First-principles data

With HSEsol, we obtain for CaCd3 in Pm-3m a volume of 24 Å³/atom.
Calculations on orthorhombic Nb₃Ru₆Mn₂Fe in Immm with hybrid DFT (HSE06) yield a calculated band gap of 0.0 eV.
Calculations on monoclinic TeSe₂ in C2 (-1.6% [010] uniaxial strain) with HSE06+D3 yield a calculated smallest direct gap of 1.768 eV.
Calculations on monoclinic SrCa₅O₆ in C2/m with HSE12+SOC yield a calculated band gap of 5.7 eV.
With DFT (r2SCAN), we obtain for tetragonal Ca₄La₄IrRu in I4/mmm (-0.5% equibiaxial strain in (001)) (remark: without LO-TO splitting) a highest zone-center phonon frequency of 208 cm-1.
With optPBE-vdW, we obtain for tetragonal CoIn₂Cu in P4/mmm (remark: not the ground state; without LO-TO splitting) a highest zone-center phonon frequency of 162 cm-1.
With AM05, we obtain for trigonal CsNaMoCl₆ in P312 a calculated band gap of 0.0 eV.
With DFT (r2SCAN), we obtain for trigonal In₅AlAs₃P₃ in P3m1 a mean electron effective mass of 0.06 m_e.
With r2SCAN+D4, we obtain for trigonal BaSrAl₄O₈ in P3̄1m a calculated band gap of 5.3 eV.
Calculations on cubic CuRh₃Al₄ in Im3̄m with PET-OMat-S (machine-learned potential) yield a volume of 13 Å³/atom.
Calculations on perovskite Ti₃AlC (+1.5% [110] uniaxial strain) with SCAN yield a density of states within about 0.2 eV of the Fermi level of 0.579 states/eV per atom, an energy relative to the unstrained cell of 2.649 meV/atom and a uniaxial stress, positive in tension of 3.393 GPa.
With PET-OMat-S (machine-learned potential), we obtain for orthorhombic BaSrAu₂Ga₂Sn₄ in Amm2 a volume of 27 Å³/atom.
Calculations on ZrW2AlC2 in P63/mmc with DFT-PBEsol yield a density of states within about 0.4 eV of the Fermi level of 0.440 states/eV per atom, a shear modulus (Hill average) of 127.1 GPa, a Young's modulus (Hill average) of 323.6 GPa, an elastic constant C11 of 387.0 GPa, an elastic constant C12 of 186.5 GPa and an elastic constant C13 of 152.6 GPa.
Calculations on tetragonal YCuMnGe₂ in I4̄m2 (+1.5% [110] uniaxial strain) with hybrid DFT (HSE06) yield a calculated band gap of 0.0 eV.
Calculations on M'-type GdTaO₄ (+2% equibiaxial strain in (001)) with PET-OMat-S (machine-learned potential) yield an energy relative to the unstrained cell of 6.855 meV/atom and a mean in-plane stress, positive in tension of 4.044 GPa.
Calculations on orthorhombic Li₅NBr₂ in Immm with hybrid DFT (HSE06) (remark: without LO-TO splitting) yield a highest zone-center phonon frequency of 657 cm-1.